Computed values

| crystal | space group | system | theory | remark | result |
|---|---|---|---|---|---|
| tetragonal Cu4Au5Ge | P4/mmm | - | HSE | - | density of states within about 0.2 eV of the Fermi level 0.238 states/eV per atom |
| monoclinic Ag2Pt (001) surface | P2/m | 12.3 Å film | r²SCAN+SOC | - | density of states within about 0.2 eV of the Fermi level 0.410 states/eV per atom |
| trigonal CoRu2 | P-3m1 | - | MS-B86bl | - | density of states within about 0.2 eV of the Fermi level 1.251 states/eV per atom; mean Fermi velocity 4.112 10⁵ m/s; spin polarisation near the Fermi level -18.10 %; largest spin moment on one atom 1.691 μB |
| monoclinic AuAgTe | C2/m | - | SCAN+rVV10 | - | density of states within about 0.2 eV of the Fermi level 0.167 states/eV per atom |
| HfPt8 | I4/mmm | (100) surface, 16.8 Å film | r²SCAN | - | density of states within about 0.2 eV of the Fermi level 0.960 states/eV per atom |
| monoclinic AuV (010) surface | P21/m | 8.2 Å film | GGA-PBEsol | - | density of states within about 0.2 eV of the Fermi level 0.806 states/eV per atom |
| Sr2Ni3 | P-3m1 | (10-10) surface, 10.5 Å film | vdW-DF-cx | - | density of states within about 0.2 eV of the Fermi level 1.225 states/eV per atom |
| hexagonal ZnZr6Sb2 (10-10) surface | P-62m | 13.2 Å film | LDA | - | density of states within about 0.2 eV of the Fermi level 1.007 states/eV per atom |
| tetragonal AlMo2Ti3 (110) surface | P4/mmm | 9.1 Å film | SCAN+rVV10 | - | density of states within about 0.2 eV of the Fermi level 1.087 states/eV per atom |
| tetragonal PdPt2Ti2 (100) surface | P4/mbm | 14.6 Å film | GGA-PBEsol | - | density of states within about 0.2 eV of the Fermi level 0.916 states/eV per atom |
| Pd2Ga2Al | - | (10-10) film, about 11 Å thick (on the ordered crystal's own axes), with Tl for the outermost Ga | GGA-PBEsol | - | density of states within about 0.2 eV of the Fermi level 0.406 states/eV per atom |
| monoclinic In4BaSb2 (010) surface | C2/m | 12.7 Å film | HSE | - | density of states within about 0.2 eV of the Fermi level 0.302 states/eV per atom |
| gallium-III (100) surface | I4/mmm | 11.2 Å film | HSE | doubtful | density of states within about 0.2 eV of the Fermi level 0.386 states/eV per atom |
| monoclinic TaRb2F2Br4 (110) surface | C2/m | 5.9 Å film | vdW-DF2 | - | density of states within about 0.2 eV of the Fermi level 0.568 states/eV per atom |
| trigonal AlZn2Pd6La3 (10-10) surface | P-3m1 | 4.9 Å film | HSE | - | density of states within about 0.2 eV of the Fermi level 0.367 states/eV per atom |
| CrB-type manganese monoboride (100) surface | - | 4.4 Å film | HSE | - | density of states within about 0.2 eV of the Fermi level 0.268 states/eV per atom; spin polarisation near the Fermi level -15.34 %; largest spin moment on one atom 3.772 μB |
| monoclinic InTi3N (100) surface | C2/m | 13.3 Å film | WC | - | density of states within about 0.2 eV of the Fermi level 0.863 states/eV per atom |
| tetragonal CrV7 (100) surface | I4/mmm | 10.4 Å film | vdW-DF-C09 | - | density of states within about 0.2 eV of the Fermi level 1.531 states/eV per atom |
| monoclinic Ni2Pt2CoMn (001) surface | P2/m | 12.7 Å film | GGA-PBEsol | - | density of states within about 0.2 eV of the Fermi level 1.090 states/eV per atom; spin polarisation near the Fermi level -8.25 %; largest spin moment on one atom 3.300 μB |
| hexagonal Co6LiGe6 (10-11) surface | P6/mmm | 7.5 Å film | GGA-PBEsol | - | density of states within about 0.2 eV of the Fermi level 0.806 states/eV per atom |
| Al3CuNi2Y3 | - | (10-10) slab, about 12 Å thick (on the ordered crystal's own axes) | HSE | - | density of states within about 0.2 eV of the Fermi level 0.629 states/eV per atom |
| monoclinic Al2GaMg2 (001) surface | P2/m | 13.8 Å film | r²SCAN | - | density of states within about 0.2 eV of the Fermi level 0.492 states/eV per atom |
| Ru2Co3 | Immm | (001) surface, 12.6 Å film | r²SCAN+rVV10 | - | density of states within about 0.2 eV of the Fermi level 1.018 states/eV per atom; spin polarisation near the Fermi level -37.36 %; largest spin moment on one atom 2.060 μB |
| PdNi4 | - | (100) film, about 7 Å thick ({211} on the underlying cubic axes), with Pt for the outermost Ni | GGA-PBEsol | - | density of states within about 0.2 eV of the Fermi level 1.739 states/eV per atom; spin polarisation near the Fermi level -60.61 %; largest spin moment on one atom 0.758 μB |
| Ti2Ge | I4/mmm | (001) surface, 7.1 Å film | TM | - | density of states within about 0.2 eV of the Fermi level 1.460 states/eV per atom |
| rhombohedral AgSb2Te4 | R-3m | 2D sheet, 1 layer | PBEsol+D3(BJ) | - | density of states within about 0.2 eV of the Fermi level 0.466 states/eV per atom |
| tetragonal CaBa8 (100) surface | I4/mmm | 12.8 Å film | r²SCAN | - | density of states within about 0.2 eV of the Fermi level 1.733 states/eV per atom |
| MgIrGe | P4/nmm | (100) surface, 6.1 Å film | HSE | - | density of states within about 0.2 eV of the Fermi level 0.401 states/eV per atom |
| Ca5Mg | P-6m2 | (11-20) surface, 7.6 Å film | r²SCAN+D3(BJ)-ATM | doubtful | density of states within about 0.2 eV of the Fermi level 1.080 states/eV per atom |
| tetragonal HfSc2Ge2 | P4/mbm | - | r²SCAN+SOC | - | density of states within about 0.2 eV of the Fermi level 0.810 states/eV per atom |
| Y4SiAs2Se | I-4m2 | (100) surface, 11.5 Å film | LDA | - | density of states within about 0.2 eV of the Fermi level 0.190 states/eV per atom |
| rhombohedral Al4Ni2Co (0001) surface | R-3m | 6.5 Å film | HISS | - | density of states within about 0.2 eV of the Fermi level 0.293 states/eV per atom |